Calculated properties

wurtzite GaN (space group P6_3mc), Co_Ga, charge 0, spin 2, about Cs symmetry, nucleus: N with 1 Co at 1.94 Å and 3 Ga at 1.94 to 1.96 Å, 1.94 Å from the atom with the most spin | r2SCAN on HSE06 geometries (remark: in a test radical the isotropic part was over 25% off the all-electron value) | a_iso(¹⁴N): 8.17 MHz | b(¹⁴N) in A∥ = a + 2b: 1.62 MHz